When the reaction HfCpCl3 → Hf(C5H5)Cl2* + Cl* (HfCpCl3 = trichloro(cyclopentadienyl)hafnium) on hydroxylated m-ZrO₂(1̄11) with 4.5 bridging OH/nm² (cell footprint 1.33 nm²) is calculated with r2SCAN+rVV10, the dTS(Hf–O) of the bond formed in the reaction is 2.08 Å, the dTS(Cl–Zr) of the bond formed in the reaction is 2.70 Å, the Hf–Cl separation at the saddle point for the bond that breaks is 3.62 Å and the minimum possible magnitude of the transition state's imaginary frequency is 58 cm⁻¹. We ran r2SCAN+rVV10 on the etch step (*F)3(*O)2(*OH)HfF → the surface without it + HfF4(g) (HfF4 leaving; once the site has reacted with 4 HF) on clean amorphous HfO₂ surface (simulation cell with a 1.19 nm² cross-section parallel to the surface) (remark: one patch of a glass that a learned potential made; the saddle covers only part of the step) and found that its Hf–O separation at the saddle point (shortest of 3 bonds broken in the reaction) is 2.18 Å, its Hf–O separation at the saddle point (longest of 3 bonds broken in the reaction) is 3.55 Å, its F–Hf separation at the saddle point (shortest of 3 bonds broken in the reaction) is 2.89 Å, its F–Hf separation at the saddle point (longest of 3 bonds broken in the reaction) is 4.03 Å and its lower-bound estimate of the imaginary harmonic frequency at the transition state is 50 cm⁻¹.